At the MS0 level, a neutral calcium-on-strontium antisite in IrLaCa2Sr [P4/mmm] (30-atom supercell, referenced to the pure elements) (remark: doubtful: it includes the strain energy of another functional's geometry) shows a formation energy of -0.01 eV.